Relaxed structures from a DFT study of these cases:
- H2 adsorbed on a full inhibitor layer of butanethiol (bound by BuSH → C4H9S* + H*; 5.1 per nm²) on bare C54-TiSi2(001)
- the reaction C4H9S* + H2 → BuSH + H* at a full inhibitor layer of butanethiol (bound by BuSH → C4H9S* + H*; 5.1 per nm²) on bare C54-TiSi2(001)

They can include metastable forms and reference structures, such as a clean host or a free molecule. Learned potentials proposed many of the starting structures, and made any amorphous part.

A slab (C32H80S8Si64Ti32), relaxed in r2SCAN+rVV10 with the first 48 atoms held:
216
Lattice="12.5473 0 0 -1.763 12.492 0 0 0 30" pbc="T T F"
Si 4.962 0.254 6
Ti 2.242 0.781 6
Si 12.07 1.307 6
Si 9.447 1.816 6
Ti 6.727 2.342 6
Si 4.008 2.869 6
Si 1.384 3.377 6
Ti 11.212 3.904 6
Si 8.493 4.43 6
Si 5.869 4.939 6
Ti 3.15 5.465 6
Si 0.43 5.992 6
Si 10.354 6.5 6
Ti 7.634 7.027 6
Si 4.915 7.553 6
Si 2.292 8.062 6
Ti -0.428 8.588 6
Si 9.4 9.115 6
Si 6.776 9.623 6
Ti 4.057 10.15 6
Si 1.338 10.676 6
Si -1.286 11.184 6
Ti 8.542 11.711 6
Si 5.822 12.238 6
Ti 0 0 8.127
Si 9.828 0.527 8.127
Si 7.204 1.035 8.127
Ti 4.485 1.562 8.127
Si 1.765 2.088 8.127
Si 11.689 2.596 8.127
Ti 8.97 3.123 8.127
Si 6.25 3.65 8.127
Si 3.627 4.158 8.127
Ti 0.907 4.684 8.127
Si 10.735 5.211 8.127
Si 8.112 5.719 8.127
Ti 5.392 6.246 8.127
Si 2.673 6.773 8.127
Si 0.049 7.281 8.127
Ti 9.877 7.808 8.127
Si 7.158 8.334 8.127
Si 4.534 8.842 8.127
Ti 1.815 9.369 8.127
Si -0.905 9.896 8.127
Si 9.019 10.404 8.127
Ti 6.299 10.931 8.127
Si 3.58 11.457 8.127
Si 0.956 11.965 8.127
Si 0.003 3.636 10.246
Si 6.322 7.261 10.216
Ti 3.59 7.792 10.228
Si 0.884 8.312 10.247
Si 5.273 9.852 10.225
Si 7.314 12.015 10.247
Si 3.588 0.51 10.259
Si 0.949 1.031 10.267
Ti 10.782 1.556 10.308
Si 8.049 2.107 10.266
Si 5.456 2.564 10.294
Ti 2.694 3.157 10.305
Si 9.9 4.201 10.264
Ti 7.195 4.676 10.268
Si 4.475 5.184 10.29
Si 1.834 5.718 10.274
Ti -0.858 6.236 10.29
Si 8.912 6.817 10.311
Si 10.759 8.853 10.262
Ti 8.045 9.391 10.348
Si 2.777 10.418 10.316
Ti 0.023 10.943 10.332
Si 9.864 11.391 10.291
Ti 4.567 12.46 10.398
Si 6.568 10.823 12.104
Si 11.492 0.159 12.327
Si 3.141 1.702 12.263
Si 10.232 3.003 12.317
Si -0.404 4.766 12.308
Si 6.585 5.963 12.288
Si 3.869 6.482 12.338
Si 2.749 8.975 12.275
Si 0.363 9.428 12.34
Si 7.696 3.389 12.444
Si 11.066 7.574 12.363
Ti 5.696 8.453 12.387
Ti 8.554 0.927 12.476
Ti 0.449 2.323 12.451
Ti 4.934 3.775 12.469
Si 2.234 4.518 12.531
Ti 9.4 5.548 12.49
Ti 1.227 6.946 12.464
Ti 10.347 10.051 12.488
Ti 2.293 11.691 12.468
Si -0.335 12.352 12.533
Si 8.339 8.113 12.593
Si 5.82 1.19 12.667
H 5.933 5.073 13.482
H 4.674 7.256 13.523
H 7.104 0.969 13.609
H 5.525 2.431 13.643
H 10.583 6.569 13.58
H 8.759 6.959 13.615
Si 8.232 11.42 13.641
H 5.039 0.217 13.691
H 7.142 8.482 13.678
S 4.07 10.026 13.715
S 3.349 3.831 14.446
S 8.524 4.319 14.452
S 0.763 11.58 14.48
S -0.094 1.9 14.708
S 0.604 6.528 14.72
S 9.357 9.919 14.866
S 9.34 0.555 14.963
H 7.259 6.315 15.101
H 2.522 1.383 15.198
H 11.627 4.135 15.192
H 4.725 5.672 15.192
H 2.914 8.508 15.201
H 5.435 11.939 15.184
H 0.479 8.891 15.276
H 2.99 6.013 15.407
C 3.515 9.407 15.36
H 4.082 0.607 15.496
C 3.773 5.26 15.529
C 3.001 0.482 15.585
C 7.651 5.441 15.627
H -1.016 8.03 15.646
C 0.078 7.973 15.712
H 2.859 10.193 15.744
H 6.836 1.842 15.843
C 11.723 3.206 15.756
H 10.214 12.017 15.763
H 5.585 9.713 15.928
C 6.101 12.439 15.889
H 10.718 2.855 16.009
H 6.813 4.884 16.057
C 10.146 10.994 16.143
H 9.531 6.298 16.188
H -1.386 10.608 16.245
H 4.986 8.111 16.26
C 4.707 9.168 16.286
C 7.171 1.107 16.587
H 6.453 11.709 16.622
H 0.935 3.927 16.724
C 8.668 5.836 16.685
C 2.595 0.227 17.023
C 0.008 3.419 17.008
H 4.583 3.963 17.047
C 3.861 4.785 16.969
H 1.508 0.123 17.079
H 6.264 0.706 17.059
H 8.879 2.281 17.158
H 9.045 4.932 17.177
H 1.614 7.706 17.189
H 7.773 7.71 17.236
C 0.522 7.807 17.157
H 2.896 4.373 17.276
H 8.34 11.241 17.269
H 0.293 2.45 17.436
C 9.37 10.913 17.443
H 1.263 11.773 17.373
C 8.031 1.79 17.646
H 2.63 2.294 17.576
H 11.449 5.161 17.606
H 5.198 6.344 17.592
H 0.121 6.869 17.553
C 8.117 6.795 17.732
C 4.396 9.609 17.715
H 0.539 9.892 17.67
H 4.14 10.676 17.698
H 6.828 3.584 17.819
H 9.307 9.869 17.775
C 3.05 1.354 17.942
H 4.139 1.463 17.874
C 4.252 5.904 17.924
H 3.506 6.704 17.864
C 0.096 8.966 18.049
H -0.989 9.099 17.974
C 11.819 4.237 18.062
H 3.498 9.092 18.072
H 11.777 0.32 18.212
H 7.239 6.347 18.212
H 8.456 1.028 18.311
H 10.06 7.541 18.336
H 6.461 9.87 18.329
H 10.929 3.684 18.39
C 7.25 2.809 18.463
C 9.983 11.768 18.547
C 5.551 9.372 18.677
H -1.525 11.464 18.708
C 9.156 7.129 18.794
H 5.778 8.308 18.764
H 6.42 2.336 18.995
H 1.017 5.158 18.955
H 7.884 3.304 19.203
C 0.154 4.56 19.26
H 9.452 6.233 19.345
C 2.637 1.131 19.39
C 4.383 5.424 19.363
H 1.549 1.077 19.48
H 5.157 4.658 19.45
H 8.78 7.859 19.514
C 0.482 8.756 19.506
H 1.563 8.624 19.612
H 0.534 3.646 19.724
H 3.445 4.986 19.714
H 5.324 9.75 19.675
H 8.167 11.969 19.717
H 3.046 0.193 19.777
H 0.002 7.861 19.91
C 9.206 11.659 19.852
H 2.986 1.94 20.035
H -0.387 5.123 20.024
H 4.642 6.242 20.039
H 0.187 9.605 20.127
H 9.197 10.628 20.214
H 9.642 12.284 20.633

A slab (C28H72S7Si64Ti32), relaxed in r2SCAN+rVV10 with the first 48 atoms held:
203
Lattice="12.5473 0 0 -1.763 12.492 0 0 0 30" pbc="T T F"
Si 4.962 0.254 6
Ti 2.242 0.781 6
Si 12.07 1.307 6
Si 9.447 1.816 6
Ti 6.727 2.342 6
Si 4.008 2.869 6
Si 1.384 3.377 6
Ti 11.212 3.904 6
Si 8.493 4.43 6
Si 5.869 4.939 6
Ti 3.15 5.465 6
Si 0.43 5.992 6
Si 10.354 6.5 6
Ti 7.634 7.027 6
Si 4.915 7.553 6
Si 2.292 8.062 6
Ti -0.428 8.588 6
Si 9.4 9.115 6
Si 6.776 9.623 6
Ti 4.057 10.15 6
Si 1.338 10.676 6
Si -1.286 11.184 6
Ti 8.542 11.711 6
Si 5.822 12.238 6
Ti 0 0 8.127
Si 9.828 0.527 8.127
Si 7.204 1.035 8.127
Ti 4.485 1.562 8.127
Si 1.765 2.088 8.127
Si 11.689 2.596 8.127
Ti 8.97 3.123 8.127
Si 6.25 3.65 8.127
Si 3.627 4.158 8.127
Ti 0.907 4.684 8.127
Si 10.735 5.211 8.127
Si 8.112 5.719 8.127
Ti 5.392 6.246 8.127
Si 2.673 6.773 8.127
Si 0.049 7.281 8.127
Ti 9.877 7.808 8.127
Si 7.158 8.334 8.127
Si 4.534 8.842 8.127
Ti 1.815 9.369 8.127
Si -0.905 9.896 8.127
Si 9.019 10.404 8.127
Ti 6.299 10.931 8.127
Si 3.58 11.457 8.127
Si 0.956 11.965 8.127
Si -0.005 3.638 10.247
Si 6.321 7.261 10.218
Ti 3.593 7.787 10.234
Si 5.275 9.846 10.219
Si 7.31 12.015 10.24
Si 3.579 0.495 10.263
Si 0.951 1.034 10.251
Ti 10.761 1.578 10.278
Si 8.033 2.114 10.264
Si 5.447 2.563 10.298
Ti 2.692 3.144 10.332
Si 9.895 4.216 10.263
Ti 7.193 4.679 10.271
Si 4.475 5.177 10.287
Si 1.832 5.715 10.28
Ti -0.858 6.249 10.29
Si 8.92 6.832 10.317
Si 0.875 8.328 10.267
Si 10.785 8.868 10.271
Si 2.777 10.414 10.313
Ti 0.028 10.928 10.271
Si 9.853 11.393 10.299
Ti 8.03 9.4 10.35
Ti 4.557 12.454 10.421
Si 6.548 10.835 12.102
Si 11.411 0.235 12.289
Si 3.177 1.666 12.282
Si 10.24 3.017 12.31
Si -0.396 4.775 12.303
Si 6.604 5.971 12.297
Si 3.888 6.464 12.344
Si 2.778 8.983 12.282
Si 7.71 3.4 12.446
Si 11.141 7.607 12.362
Ti 5.699 8.458 12.389
Si 0.433 9.532 12.36
Ti 2.298 11.692 12.444
Si -0.415 12.253 12.413
Ti 8.552 0.939 12.472
Ti 0.432 2.3 12.457
Ti 4.942 3.773 12.479
Ti 9.422 5.574 12.49
Ti 1.25 6.959 12.477
Si 2.244 4.515 12.557
Si 8.315 8.131 12.593
Ti 10.444 10.133 12.566
Si 5.823 1.207 12.698
H 5.949 5.081 13.493
H 4.683 7.255 13.529
H 7.11 0.971 13.632
H 10.608 6.635 13.568
H 8.8 7.02 13.616
H -0.909 11.247 13.629
Si 8.228 11.436 13.628
H 5.017 0.219 13.73
H 5.534 2.441 13.675
H 7.141 8.505 13.695
S 4.09 10.043 13.724
S 3.34 3.746 14.446
S 8.565 4.354 14.458
S 0.049 1.914 14.73
S 0.65 6.719 14.765
S 9.383 0.595 14.941
S 9.365 9.971 14.885
H 11.72 4.145 15.141
H 7.293 6.349 15.096
H 4.598 5.683 15.173
H 2.946 8.523 15.22
H 0.652 9.106 15.21
H 5.467 12.026 15.253
C 3.545 9.423 15.374
C 3.746 5.137 15.581
C 7.729 5.503 15.634
H 2.879 5.803 15.604
H -0.887 8.347 15.613
H 10.244 12.11 15.616
C 0.201 8.232 15.691
C 11.909 3.261 15.754
H 2.903 10.212 15.778
C 7.939 0.013 15.93
H 6.987 1.943 15.933
H 5.609 9.769 15.941
H 10.943 2.893 16.113
H 6.924 4.949 16.126
H 9.615 6.422 16.064
H -1.304 10.75 16.115
C 10.214 11.112 16.06
H 5.061 8.133 16.2
C 4.752 9.18 16.282
H 1.15 4.135 16.528
C 8.791 5.96 16.623
H 6.545 11.761 16.642
C 7.314 1.191 16.662
C 0.277 3.601 16.917
H 4.912 3.915 16.929
C 4.059 4.605 16.971
H 9.216 5.084 17.126
H 7.866 7.826 17.148
C 0.629 8.11 17.145
H 6.407 0.826 17.162
H 9.099 2.273 17.175
H 1.703 7.89 17.189
H 3.212 4.021 17.346
H 8.483 11.362 17.301
H 0.648 2.683 17.386
C 9.547 11.132 17.42
H 11.703 5.346 17.458
H 5.236 6.301 17.563
H 0.129 7.245 17.592
H 0.869 10.212 17.567
C 8.243 1.827 17.691
C 8.27 6.945 17.66
C 4.444 9.544 17.731
H 4.141 10.597 17.767
H 11.79 0.676 17.893
H 7.152 3.685 17.902
C 4.36 5.753 17.929
H 3.525 6.464 17.901
H -0.736 9.59 17.896
H 9.598 10.141 17.884
C -0.429 4.463 17.956
C 0.328 9.35 17.978
H 10.208 7.807 18.098
H 3.58 8.968 18.079
H 7.439 6.491 18.213
H 8.649 1.042 18.341
H 6.507 9.866 18.327
C 10.182 12.176 18.334
H 11.261 3.91 18.361
H -1.281 12.023 18.365
C 7.547 2.885 18.533
C 9.364 7.363 18.634
H 1.345 5.457 18.701
H 5.895 8.261 18.708
C 5.624 9.317 18.666
H 6.707 2.459 19.087
C 0.498 4.884 19.087
H 9.746 6.499 19.186
H 8.23 3.34 19.254
H 5.448 4.616 19.422
C 4.598 5.298 19.362
H 9.004 8.095 19.361
C 0.683 9.159 19.447
H 0.9 4.011 19.608
H 1.741 8.915 19.571
H 5.395 9.645 19.682
C 9.613 12.128 19.745
H 8.53 12.282 19.737
H 3.723 4.774 19.754
H -0.015 5.507 19.824
H 0.105 8.337 19.878
H 4.802 6.145 20.021
H 0.476 10.057 20.031
H 9.803 11.157 20.209
H 11.816 0.405 20.383

A slab (C32H80S8Si64Ti32), relaxed in r2SCAN+rVV10 with the first 48 atoms held:
216
Lattice="12.5473 0 0 -1.763 12.492 0 0 0 30" pbc="T T F"
Si 4.962 0.254 6
Ti 2.242 0.781 6
Si 12.07 1.307 6
Si 9.447 1.816 6
Ti 6.727 2.342 6
Si 4.008 2.869 6
Si 1.384 3.377 6
Ti 11.212 3.904 6
Si 8.493 4.43 6
Si 5.869 4.939 6
Ti 3.15 5.465 6
Si 0.43 5.992 6
Si 10.354 6.5 6
Ti 7.634 7.027 6
Si 4.915 7.553 6
Si 2.292 8.062 6
Ti -0.428 8.588 6
Si 9.4 9.115 6
Si 6.776 9.623 6
Ti 4.057 10.15 6
Si 1.338 10.676 6
Si -1.286 11.184 6
Ti 8.542 11.711 6
Si 5.822 12.238 6
Ti 0 0 8.127
Si 9.828 0.527 8.127
Si 7.204 1.035 8.127
Ti 4.485 1.562 8.127
Si 1.765 2.088 8.127
Si 11.689 2.596 8.127
Ti 8.97 3.123 8.127
Si 6.25 3.65 8.127
Si 3.627 4.158 8.127
Ti 0.907 4.684 8.127
Si 10.735 5.211 8.127
Si 8.112 5.719 8.127
Ti 5.392 6.246 8.127
Si 2.673 6.773 8.127
Si 0.049 7.281 8.127
Ti 9.877 7.808 8.127
Si 7.158 8.334 8.127
Si 4.534 8.842 8.127
Ti 1.815 9.369 8.127
Si -0.905 9.896 8.127
Si 9.019 10.404 8.127
Ti 6.299 10.931 8.127
Si 3.58 11.457 8.127
Si 0.956 11.965 8.127
Si 0.001 3.636 10.242
Si 6.321 7.261 10.215
Ti 3.589 7.792 10.23
Si 0.885 8.312 10.248
Si 5.271 9.853 10.223
Si 7.315 12.014 10.246
Si 3.59 0.51 10.262
Si 0.951 1.031 10.265
Ti 10.784 1.556 10.307
Si 8.05 2.105 10.267
Si 5.457 2.562 10.294
Ti 2.695 3.156 10.307
Si 9.898 4.202 10.263
Ti 7.195 4.675 10.267
Si 4.476 5.184 10.29
Si 1.834 5.716 10.274
Ti -0.859 6.239 10.287
Si 8.913 6.816 10.309
Si 10.761 8.852 10.261
Ti 8.044 9.392 10.348
Si 2.775 10.421 10.32
Ti 0.024 10.943 10.334
Si 9.866 11.389 10.288
Ti 4.567 12.461 10.405
Si 6.557 10.827 12.101
Si 11.5 0.155 12.321
Si 3.147 1.704 12.266
Si 10.23 3.005 12.317
Si -0.409 4.77 12.3
Si 6.588 5.964 12.284
Si 3.868 6.478 12.338
Si 2.752 8.977 12.278
Si 0.365 9.426 12.341
Ti 0.449 2.326 12.447
Si 7.696 3.386 12.442
Si 11.069 7.574 12.362
Ti 5.694 8.453 12.386
Ti 8.557 0.926 12.48
Ti 4.938 3.775 12.468
Si 2.232 4.515 12.537
Ti 9.398 5.551 12.489
Ti 1.228 6.944 12.463
Ti 10.351 10.05 12.485
Ti 2.295 11.696 12.479
Si -0.332 12.36 12.536
Si 8.334 8.109 12.588
Si 5.826 1.187 12.686
H 5.93 5.079 13.478
H 4.675 7.25 13.523
H 7.111 0.962 13.631
H 5.531 2.434 13.65
H 10.581 6.574 13.579
H 8.761 6.963 13.614
Si 8.243 11.397 13.622
H 5.024 0.23 13.718
H 7.139 8.48 13.675
S 4.075 10.026 13.723
S 3.36 3.823 14.447
S 8.511 4.33 14.452
S 0.753 11.566 14.481
S -0.064 1.949 14.712
S 0.606 6.522 14.716
S 9.396 0.543 14.945
S 9.363 9.888 14.855
H 7.223 6.321 15.083
H 2.75 1.373 15.182
H 11.677 4.201 15.152
H 4.715 5.675 15.206
H 2.931 8.482 15.191
H 5.484 11.954 15.225
H 0.586 8.88 15.305
H 2.976 5.98 15.449
C 3.517 9.389 15.36
C 3.774 5.24 15.547
C 7.639 5.464 15.619
C 2.975 0.417 15.659
C 11.706 3.266 15.714
C 0.151 7.974 15.732
H -0.94 8.081 15.679
H 2.847 10.163 15.746
H 10.188 11.99 15.745
H 4.059 0.346 15.781
H 6.896 1.815 15.942
H 10.677 2.941 15.885
H 5.58 9.714 15.949
C 6.187 12.43 15.911
H 6.819 4.901 16.076
H 9.515 6.362 16.127
C 10.147 10.968 16.128
H -1.376 10.603 16.219
H 4.992 8.103 16.268
C 4.704 9.158 16.296
C 8.671 5.895 16.65
H 6.556 11.68 16.614
C 7.307 1.093 16.659
H 1.16 0.327 16.754
H 0.874 3.903 16.81
C 2.226 0.268 16.971
C -0.099 3.446 17.024
H 4.618 3.918 17.025
C 3.891 4.739 16.977
H 9.029 2.309 17.071
H 9.07 5.004 17.145
H 6.457 0.675 17.21
H 1.678 7.535 17.174
C 0.605 7.763 17.167
H 7.775 7.77 17.202
H 2.932 4.32 17.297
H 8.332 11.113 17.255
C 9.385 10.875 17.436
H 0.652 11.767 17.392
H 0.101 2.467 17.473
C 8.24 1.802 17.635
H 2.358 2.313 17.599
H 11.4 5.247 17.55
H 5.244 6.284 17.594
H 0.11 6.878 17.577
H 4.697 1.566 17.701
C 8.13 6.858 17.698
C 4.371 9.59 17.722
H 0.935 9.812 17.696
H 4.126 10.66 17.71
H 9.404 9.843 17.804
H 6.995 3.555 17.903
C 4.305 5.842 17.942
H 3.561 6.647 17.912
C 2.571 1.327 18.015
C 11.689 4.305 18.026
H -0.705 9.266 17.98
H 11.636 0.355 18.134
C 0.346 8.965 18.064
H 3.461 9.078 18.057
H 7.262 6.409 18.194
H 8.742 1.055 18.263
H 10.753 3.801 18.296
H 10.081 7.614 18.278
H 6.425 9.827 18.385
C 4.011 1.287 18.5
C 7.513 2.81 18.514
C 9.921 11.817 18.509
C 9.182 7.2 18.745
C 5.504 9.33 18.705
H -1.567 11.603 18.69
H 5.721 8.263 18.781
H 4.288 0.287 18.852
H 1.892 1.197 18.865
H 0.883 5.113 19.034
H 6.764 2.321 19.141
H 8.206 3.342 19.169
H 4.171 1.989 19.321
C -0.039 4.578 19.281
H 9.485 6.306 19.296
H 5.235 4.567 19.428
C 4.466 5.342 19.371
H 8.81 7.931 19.467
C 0.683 8.69 19.522
H 1.724 8.372 19.631
H 3.532 4.909 19.739
H 5.257 9.695 19.704
H 8.079 11.91 19.65
H 0.245 3.643 19.772
C 9.139 11.697 19.81
H 0.055 7.89 19.922
H -0.59 5.183 20.004
H 4.751 6.147 20.05
H 0.539 9.576 20.145
H 9.213 10.685 20.217
H 9.508 12.39 20.567

A slab (C28H72S7Si64Ti32), relaxed in r2SCAN+rVV10 with the first 48 atoms held:
203
Lattice="12.5473 0 0 -1.763 12.492 0 0 0 30" pbc="T T F"
Si 4.962 0.254 6
Ti 2.242 0.781 6
Si 12.07 1.307 6
Si 9.447 1.816 6
Ti 6.727 2.342 6
Si 4.008 2.869 6
Si 1.384 3.377 6
Ti 11.212 3.904 6
Si 8.493 4.43 6
Si 5.869 4.939 6
Ti 3.15 5.465 6
Si 0.43 5.992 6
Si 10.354 6.5 6
Ti 7.634 7.027 6
Si 4.915 7.553 6
Si 2.292 8.062 6
Ti -0.428 8.588 6
Si 9.4 9.115 6
Si 6.776 9.623 6
Ti 4.057 10.15 6
Si 1.338 10.676 6
Si -1.286 11.184 6
Ti 8.542 11.711 6
Si 5.822 12.238 6
Ti 0 0 8.127
Si 9.828 0.527 8.127
Si 7.204 1.035 8.127
Ti 4.485 1.562 8.127
Si 1.765 2.088 8.127
Si 11.689 2.596 8.127
Ti 8.97 3.123 8.127
Si 6.25 3.65 8.127
Si 3.627 4.158 8.127
Ti 0.907 4.684 8.127
Si 10.735 5.211 8.127
Si 8.112 5.719 8.127
Ti 5.392 6.246 8.127
Si 2.673 6.773 8.127
Si 0.049 7.281 8.127
Ti 9.877 7.808 8.127
Si 7.158 8.334 8.127
Si 4.534 8.842 8.127
Ti 1.815 9.369 8.127
Si -0.905 9.896 8.127
Si 9.019 10.404 8.127
Ti 6.299 10.931 8.127
Si 3.58 11.457 8.127
Si 0.956 11.965 8.127
Si -0.005 3.638 10.247
Si 6.321 7.261 10.218
Ti 3.593 7.787 10.234
Si 5.275 9.846 10.219
Si 7.31 12.015 10.24
Si 3.579 0.495 10.263
Si 0.952 1.034 10.251
Ti 10.76 1.578 10.278
Si 8.033 2.114 10.264
Si 5.447 2.563 10.298
Ti 2.692 3.144 10.333
Si 9.895 4.216 10.263
Ti 7.193 4.679 10.271
Si 4.475 5.177 10.287
Si 1.832 5.716 10.28
Ti -0.858 6.249 10.29
Si 8.919 6.833 10.316
Si 0.875 8.328 10.267
Si 10.784 8.868 10.271
Si 2.777 10.414 10.313
Ti 0.028 10.928 10.271
Si 9.854 11.393 10.298
Ti 8.029 9.4 10.35
Ti 4.558 12.454 10.421
Si 6.546 10.836 12.102
Si 11.413 0.234 12.288
Si 3.177 1.665 12.282
Si 10.24 3.017 12.31
Si -0.395 4.776 12.302
Si 6.602 5.971 12.297
Si 3.888 6.463 12.343
Si 2.777 8.984 12.283
Si 7.711 3.402 12.447
Si 11.142 7.608 12.362
Ti 5.699 8.458 12.389
Si 0.433 9.532 12.359
Ti 2.298 11.692 12.445
Si -0.413 12.25 12.413
Ti 8.552 0.94 12.471
Ti 0.433 2.301 12.458
Ti 4.942 3.773 12.479
Ti 9.423 5.574 12.489
Ti 1.25 6.959 12.477
Si 2.243 4.515 12.557
Si 8.315 8.132 12.592
Ti 10.442 10.133 12.565
Si 5.823 1.208 12.698
H 5.948 5.081 13.493
H 4.683 7.255 13.529
H 7.111 0.971 13.631
H 10.607 6.636 13.568
H 8.8 7.02 13.614
H -0.908 11.243 13.628
Si 8.227 11.439 13.627
H 5.018 0.219 13.73
H 5.534 2.441 13.675
H 7.142 8.505 13.695
S 4.091 10.041 13.726
S 3.339 3.746 14.445
S 8.565 4.357 14.457
S 0.06 1.92 14.733
S 0.646 6.723 14.764
S 9.386 0.601 14.939
S 9.362 9.975 14.886
H 11.713 4.145 15.143
H 7.287 6.35 15.086
H 4.589 5.69 15.171
H 2.954 8.514 15.223
H 0.659 9.11 15.206
H 5.472 12.032 15.256
C 3.546 9.419 15.376
C 3.741 5.138 15.581
C 7.726 5.508 15.628
H 2.87 5.799 15.606
H -0.886 8.36 15.603
H 10.252 12.114 15.594
C 0.2 8.239 15.687
C 11.911 3.264 15.757
H 2.898 10.203 15.778
C 7.944 0.02 15.932
H 6.991 1.951 15.932
H 5.598 9.8 15.957
C 10.218 11.122 16.05
H 10.949 2.887 16.119
H 6.922 4.955 16.122
H 9.608 6.437 16.053
H -1.301 10.756 16.105
H 5.085 8.149 16.19
C 4.753 9.187 16.285
H 1.146 4.155 16.527
C 8.785 5.974 16.614
H 6.551 11.771 16.645
C 7.318 1.199 16.662
C 0.28 3.612 16.917
H 4.924 3.93 16.926
C 4.061 4.606 16.969
H 9.213 5.103 17.124
H 7.848 7.838 17.125
C 0.622 8.117 17.143
H 6.412 0.834 17.162
H 9.104 2.28 17.174
H 1.693 7.887 17.191
H 3.222 4.008 17.341
H 8.489 11.37 17.296
H 0.661 2.697 17.385
C 9.558 11.165 17.413
H 11.693 5.347 17.466
H 5.2 6.328 17.562
C 8.257 6.963 17.644
H 0.112 7.26 17.591
H 0.882 10.219 17.555
C 8.247 1.836 17.69
C 4.431 9.524 17.739
H 11.757 0.73 17.82
H 4.097 10.568 17.787
H 7.163 3.698 17.899
C 4.34 5.756 17.931
H 3.488 6.446 17.91
H -0.729 9.615 17.887
H 9.631 10.188 17.905
C -0.433 4.465 17.96
C 0.333 9.365 17.97
H 10.188 7.842 18.076
H 3.582 8.919 18.076
H 7.429 6.508 18.199
H 8.651 1.052 18.342
H 6.482 9.896 18.346
H -1.28 12.124 18.307
C 10.179 12.249 18.289
H 11.261 3.904 18.363
C 7.553 2.897 18.53
C 9.347 7.396 18.616
H 1.333 5.471 18.709
H 5.913 8.27 18.707
C 5.613 9.318 18.676
H 6.71 2.474 19.083
C 0.491 4.888 19.093
H 9.735 6.54 19.174
H 8.235 3.35 19.253
H 8.981 8.132 19.336
H 5.472 4.651 19.415
C 4.597 5.302 19.36
C 0.686 9.178 19.44
H 0.902 4.016 19.608
H 1.743 8.929 19.566
H 3.743 4.742 19.75
H 5.37 9.629 19.694
C 9.631 12.233 19.709
H 8.544 12.345 19.711
H -0.027 5.501 19.834
H 0.103 8.362 19.874
H 4.77 6.152 20.024
H 0.484 10.08 20.019
H 9.864 11.288 20.207
H 11.813 0.549 20.31
